{"formula": "Cd2BeS2Se", "sg": "Imm2", "xc": "DFT (r2SCAN)", "orientationally averaged effective hole mass (harmonic average) [m_e]": 0.381}
{"formula": "LiIBr2", "sg": "R-3m", "xc": "DFT (PBEsol)", "orientationally averaged effective hole mass (harmonic average) [m_e]": 0.985, "C11 [GPa]": 21.53, "C12 [GPa]": 8.49, "C13 [GPa]": 12.29, "C33 [GPa]": 94.95}
{"formula": "C4H4I2", "sg": "P-1, triclinic", "xc": "r2SCAN+D3(BJ)", "remark": "doubtful", "orientationally averaged effective hole mass (harmonic average) [m_e]": 2.806}
{"formula": "ZnBi2O6", "sg": "Pnnm, orthorhombic", "xc": "DFT (r2SCAN)", "orientationally averaged effective hole mass (harmonic average) [m_e]": 3.194}
{"formula": "Bi3SbSeTe5", "sg": "R3m, rhombohedral", "xc": "rev-vdW-DF2", "remark": "doubtful: the gap is so narrow that the bands may be inverted", "orientationally averaged effective hole mass (harmonic average) [m_e]": 0.099}
{"formula": "AuP3O8", "sg": "C2/m, monoclinic", "xc": "DFT (LDA)", "orientationally averaged effective hole mass (harmonic average) [m_e]": 3.951}
{"formula": "Be4FeSn", "sg": "F-43m, cubic", "xc": "AM05", "orientationally averaged effective hole mass (harmonic average) [m_e]": 0.409, "Hill shear modulus [GPa]": 105.0, "modulus of elasticity (Hill average) [GPa]": 257.3, "C11 [GPa]": 318.1, "C12 [GPa]": 75.07}
{"formula": "PbSrSc4O8", "sg": "P-31m, trigonal", "xc": "SCAN+rVV10", "remark": "doubtful", "orientationally averaged effective hole mass (harmonic average) [m_e]": 3.280}
{"formula": "C8H6I4", "sg": "P-1, triclinic", "xc": "r2SCAN+D3(BJ)", "orientationally averaged effective hole mass (harmonic average) [m_e]": 1.203}
{"formula": "C6H4N2O", "sg": "P21/c", "case": "at 0.5 GPa", "xc": "r2SCAN+D3(BJ)", "remark": "doubtful", "orientationally averaged effective hole mass (harmonic average) [m_e]": 3.994}
{"formula": "CH4N2Se", "sg": "P4/nmm, tetragonal", "case": "pressurized to 2 GPa", "xc": "rev-vdW-DF2", "remark": "doubtful", "orientationally averaged effective hole mass (harmonic average) [m_e]": 1.581}
{"formula": "rhombohedral double perovskite Ba2BiTaO6", "xc": "DFT (r2SCAN)", "remark": "doubtful", "orientationally averaged effective hole mass (harmonic average) [m_e]": 0.403}
{"formula": "Sc2O3", "sg": "C2/m, monoclinic", "case": "[001], [010] shear strain component = +1.2%", "xc": "SOGGA11", "orientationally averaged effective hole mass (harmonic average) [m_e]": 2.715}
{"formula": "GaAlSb2", "sg": "R3m", "xc": "optB88-vdW", "orientationally averaged effective hole mass (harmonic average) [m_e]": 0.071}
{"formula": "NaFeAlH6", "sg": "P312", "case": "+0.75% biaxial strain in the (0001) plane", "xc": "WC", "orientationally averaged effective hole mass (harmonic average) [m_e]": 6.419}
{"formula": "SrSnZr2O6", "sg": "R3, rhombohedral", "xc": "MS-B86bl", "orientationally averaged effective hole mass (harmonic average) [m_e]": 1.173}